1. YNbO4 (P21, No. 4): PBE mean electron mass 2.04 electron masses